alpha-ZrI2 | r2SCAN+rVV10 | elastic constant (C11) 89.0 GPa | elastic constant (C12) 13.3 GPa | elastic constant (C13) 7.6 GPa | elastic constant (C22) 94.0 GPa | elastic constant (C23) 9.8 GPa | elastic constant (C33) 30.6 GPa
Zr2RuSi2 in P4/mbm | r2SCAN meta-GGA | elastic constant (C11) 261 GPa | elastic constant (C12) 179 GPa | elastic constant (C13) 116 GPa | elastic constant (C33) 267 GPa | elastic constant (C44) 122 GPa | elastic constant (C66) 125 GPa
Zr10MoBi5 in I422, #97 | r2SCAN meta-GGA | elastic constant (C11) 194 GPa | elastic constant (C12) 85.4 GPa | elastic constant (C13) 62.6 GPa | elastic constant (C33) 166 GPa | elastic constant (C44) 36.2 GPa | elastic constant (C66) 72.6 GPa
Ba2Au3Sn4Sb in P-4m2 | r2SCAN meta-GGA | elastic constant (C11) 78.0 GPa | elastic constant (C12) 43.0 GPa | elastic constant (C13) 50.3 GPa | elastic constant (C33) 87.4 GPa | elastic constant (C44) 25.3 GPa | elastic constant (C66) 18.1 GPa